DFT results

[r²SCAN] half-Heusler NiSbSc, (100) slab: Ead (intact H2, r2SCAN) = -0.79 eV